DFT results

crystal	case	theory	remark	bond distance of the new H-O bond in the final state [Å]	bond distance of the new O-Si bond in the final state [Å]
amorphous SiO2 surface with an OH density of 4.1 nm⁻²	reaction AcOH → OAc* + H* (by O-H scission, opening one of the surface's Si-O bonds; AcOH = acetic acid), 1.45 nm² cell	r2SCAN+rVV10	one patch of a glass that a learned potential made; the slab has a lower form	0.97	1.65